the gas-phase abstraction Zn(C2H5)2 + CH3 → Zn(C2H4)(C2H5) + CH4 / PW6B95-D3(BJ)//ωB97X-D3(BJ) (remark: the same calculation in ωB97M-V missed its lab check on activation energies) / H(TS) − H(separated reactants) at 298 K on the doublet (S = 1/2) surface: 30.5 kJ/mol
uncovered (111) face of rhodium, Ta atom (in Cl4Ta; bonded to 4 Cl, and to 3 Rh of the surface) of the adsorbed product of the step TaCl5 → TaCl4* + Cl*, 1.01 nm⁻² coverage / PBEsol ΔSCF on r²SCAN+rVV10 geometries (remark: not checked against measurements; the product may have lower forms; less sure for a transition metal in a compound) / XPS chemical shift of Ta 4f7/2 vs. Ta bonded to 5 Cl in TaCl5(g) (adsorbate-free surface work function added): -3.90 eV
amorphous Ga-Zn-O with Ga:Zn = 2:1, O atom (bonded to 3 Ga; 2.84 Å from the defect) at an O vacancy (charge 0; the missing O was bonded to 2 Ga and 1 Zn; nearest metals Ga at 1.5 Å, Ga at 1.6 Å, Zn at 3.3 Å, Ga at 3.3 Å and Ga at 3.5 Å) / HSE06 on r²SCAN geometries (remark: such values missed their lab check; a learned potential made the glass) / ¹⁷O C_Q: 5.02 MHz
gas-phase ion-pair formation e⁻ + Y(NH2)(OEt)2 → Y(NH2)(OEt)⁺ + OEt⁻ + e⁻ / CCSD(T)//ωB97X-D3(BJ) (remark: not checked against measurements) / thermodynamic threshold (T = 0 K): 8.73 eV
Se-substituted SiGe (F-43m, Si-site dopant fraction 6.25%, dopant concentration 1.5×10²¹ cm⁻³), long-range-ordered alloy, periodic impurities in the neutral charge state, lattice vectors from r2SCAN before doping, defect point group -43m, SOC off / TASK on r²SCAN geometries (remark: not checked against measurements; its carriers are neither clearly free nor bound) / calculated mean energy of the in-gap impurity band above the valence band maximum: 1.03 eV / calculated lower edge of the in-gap impurity band relative to the VBM: 0.52 eV / calculated upper edge of the in-gap impurity band relative to the VBM: 1.23 eV / filling factor of the impurity band within the energy gap: 99 % / proportion of the impurity-induced gap states residing on selenium: 13 % / combined contribution of the sites adjacent to the Se dopant to the in-gap defect band: 46 %
Mo/Si-terminated tetragonal MoSi2(110) surface with subsurface interstitial H, least strongly bound atom of the H adlayer (9.3 nm⁻², 5 per cell), lowest-energy site at a depth of 2.15 to 4.3 Å, other adatoms remaining on the surface / rev-vdW-DF2 / H height above the topmost atoms of the clean surface: -3.36 angstrom / shortest d(H–Si): 1.79 angstrom / shortest d(H–Mo): 1.84 angstrom / minimum separation between this H and the remaining H adatoms: 4.86 angstrom / partial charge on H from Bader analysis: -0.53 e
the reaction Co(tmeda)Cl2* → Co(tmeda)Cl* + Cl* on Co/Si-terminated CoSi(100) precovered with 14.1 Si per nm², 1.56 nm² cell, tmeda: tetramethylethylenediamine / rev-vdW-DF2 (remark: the surface itself rearranges) / Co–Cl distance in the transition state, breaking bond: 2.39 angstrom / magnitude of the TS imaginary frequency with the slab atoms held fixed: 116 1/cm / net QTAIM charge on the adsorbate in the transition state: -0.68 e / zero-point energy correction to the forward activation energy: -0.02 eV
atomic N on CO-precovered Ru(0001) (9.8 CO/nm²), surface cell area 1.02 nm² / optB88-vdW//rev-vdW-DF2 (remark: the same calculation in rev-vdW-DF2 missed its lab check on clean surfaces) / formation energy w.r.t. NH3(g) + H2(g): 0.17 eV / adsorption energy relative to that on the clean surface (positive = destabilized): 0.55 eV
Ag-doped m-ZrO2 (P21/c), 6.25 cat% Ag, with 4.69% compensating O vacancies, relaxed lattice parameters and positions (zero stress), one Zr30Ag2O61 SQS, no configurational averaging / HSE06 on r²SCAN+rVV10 geometries (remark: not checked against measurements) / calculated band-gap energy (counting any defect levels): 3.79 eV
the reaction Pt(CH3)3(Cp)* → Pt(CH3)2(Cp)* + CH3* on Pt(111) / harmonic transition-state theory on r²SCAN+rVV10//rev-vdW-DF2 (remark: the same calculation in rev-vdW-DF2 missed its lab check on barriers; an adsorbate's ring lies on the surface, and has nearly left its metal) / log₁₀(k_−1/s⁻¹), reverse step, per site with θ = 1 for each reacting adsorbate, T = 300 °C: -17.8
3C-SiC (space group F-43m), Mo on Si's site, 3C polytype, charge +1, spin 1/2, about D2d symmetry, nucleus: Si with 4 C at 1.88 to 1.89 Å, 5.34 Å from the atom with the most spin, mean of 8 alike / r²SCAN on HSE06 geometries (remark: the isotropic part lacks core polarization) / isotropic hyperfine constant a(²⁹Si): -1.66 MHz / b(²⁹Si) (A∥ = a + 2b): -0.10 MHz
the reaction SiH3N(C(CH3)(NCH3))(CH3)* → Me-amd* + SiH3* on Co/Si-terminated CoSi2(110), Me-amd: N,N'-dimethylacetamidinate / rev-vdW-DF2 (remark: it probably has a faster way to split; DFT didn't follow the whole path) / N–Si distance in the transition state, breaking bond: 1.92 angstrom / magnitude of the TS imaginary frequency with the slab atoms held fixed: 139 1/cm / net QTAIM charge on the adsorbate in the transition state: -0.24 e / zero-point energy correction to the forward activation energy: 0.00 eV
monoclinic hafnium dioxide, phosphorus incorporated on the oxygen sublattice (P_O), 1×10²⁰ cm⁻³ defects of net charge -1, phosphorus shifted from the triply coordinated oxygen position on relaxation, scattering by free electrons and holes omitted / PBEsol (partly with r²SCAN force constants) + T-matrix and Boltzmann transport (remark: the same calculation in r2SCAN missed its lab check on dopants that give free carriers; the defect's scattering is probably a little low; the host's anharmonic force constants fit less well than usual) / mean inverse phonon lifetime at 1.5 THz from defect-induced force-constant changes alone: 6.4 ns⁻¹ / mean inverse phonon lifetime at 2 THz from defect-induced force-constant changes alone: 39 ns⁻¹ / mean inverse phonon lifetime at 3 THz from defect-induced force-constant changes alone: 73 ns⁻¹ / mean inverse phonon lifetime at 4 THz from defect-induced force-constant changes alone: 75 ns⁻¹ / mean inverse phonon lifetime at 6 THz from defect-induced force-constant changes alone: 120 ns⁻¹ / mean inverse phonon lifetime at 8 THz from defect-induced force-constant changes alone: 130 ns⁻¹
amorphous Ga-Zn-O with Ga:Zn = 1:1, Zn atom (bonded to 5 O at 1.92 to 2.36 Å), undefected host, quenched structure no. 4 / HSE06 on r²SCAN geometries (remark: such values missed their lab check; a learned potential made the glass) / zinc-67 quadrupolar coupling C_Q: 17.0 MHz
Si-H scission by F⁻ (aq., SiH(SiH3)F-H cluster for Si), associative attack at 1 molar etchant, with 3 more water molecules included explicitly / DLPNO-CCSD(T)/CBS//B3LYP-D4 plus ωB97M-V/SMD solvation (remark: this method missed its lab check; the change with temperature is unreliable) / lg(k/s⁻¹) per bond from Eyring theory at 80 °C and c(etchant) = 1 mol/L: -3.2
hydroxylated α-Al2O3(0001) surface with 15.3 bridging OH groups per nm², band of the Mo-F stretch of F bonded to Mo (the lower in wavenumber of 2 such; one mode per cell) at the reacting site after the step O-H* + MoF6 → O-MoF5* + HF, cell area 1.4 nm² / r²SCAN+rVV10 (remark: such values missed their lab check in r2SCAN+rVV10; the product may have lower forms; less sure, as it couples to atoms that were held) / vibrational frequency in the harmonic approximation: 575 1/cm